Computed values

Crystal & Symmetry & Functional & Shear modulus G [GPa] & Elastic modulus (E) [GPa] \\
\hline
tetragonal MgCuAs & P4/nmm & DFT (r2SCAN) & 39 & 101 \\
Cs3SbH2 & P-1 & DFT (r2SCAN) & 4 & 12 \\